Calculated properties

formula; system; theory; remark; result
hydrogenated silicon-rich silicon nitride (SRN, a-SiN:H, H atomic fraction 13%) represented by Si₅₂N₅₆H₁₆; reaction Si-H + HCl → Si-Cl + H2 of one molecule with one Si-H bond, at one 1.49 Å bond picked as typical, with the attacked Si bonded to 1 H, 1 N and 2 Si, and the leaving H to 1 Si, in the product; r²SCAN+rVV10; the glass is a bond-switching model; "net charge on the attacked Si by Bader partitioning 1.20 e; q_Bader(Cl of the molecule) -0.77 e"
amorphous SiO₂ (OH/Si = 1/6, modeled as Si₃₆O₇₅H₆); reaction Si-O + HBr → Si-Br + H-O of one molecule with one Si-O bond, transition state for one 1.64 Å Si–O bond chosen for a low TS energy, attacked Si bonded to 4 O, leaving O bonded to 2 Si with a bond angle of 125°; r²SCAN+rVV10; "the glass is a bond-switching model; the highest of 2 saddles; a higher saddle may lie on the way"; "net charge on the attacked Si by Bader partitioning 3.14 e; net atomic charge of the leaving O from Bader analysis -1.50 e; q_Bader(Br of the molecule) -0.68 e; Bader charge of the transferred hydrogen 0.68 e"